Q: What does r2SCAN+rVV10 give for a neutral In atom on Si's site in Br-terminated Si(001)-(2×1) (surface supercell of 2.36 nm²)?
A: The mean length of the In atom's bonds to the host (in the sixth atomic layer) is 2.53 Å, the mean length of the In atom's bonds to the host (in the ninth atomic layer) is 2.53 Å and the mean length of the In atom's bonds to the host (in the top atomic layer, without that site's Br) is 2.56 Å.